- fluorinated m-HfO2(001) with 7.6 bridging F/nm², surface Hf atom (bonded to 4 O, 2 F and H; 1.1 Å below the adsorbate-free surface's top heavy atom) beside intact adsorbed GeH4, adsorbed at an areal density of 0.95/nm²: PBEsol ΔSCF on r2SCAN+rVV10 geometries (remark: its lab check passed, but had no case like this; one of several forms of this termination; the surface is metastable, as it has a lower form; its calibration, in a metal, may not carry over; less sure for a transition metal in a compound) BE(Hf 4f7/2) relative to E_vac of the surface prior to adsorption (single-line experimental calibration) 22.27 eV
- α-cristobalite SiO2(101) surface with 4.9 single silanol groups per nm², Hf atom (in C2H7Cl2HfN2; bonded to 2 N and 2 Cl, and to 2 O of the surface) of the adsorbed product of the step O-HfCl3* + Me2NNH2 → O-HfCl2(NHNMe2)* + HCl (earlier: HfCl4 binds at O-H and loses Cl as HCl), adsorbed at an areal density of 0.61/nm²: PBEsol ΔSCF on r2SCAN+rVV10 geometries (remark: its lab check passed, but had no case like this; its calibration, in a metal, may not carry over; the product may have lower forms; less sure for a transition metal in a compound) BE(Hf 4f7/2) relative to E_vac of the surface prior to adsorption (single-line experimental calibration) 21.96 eV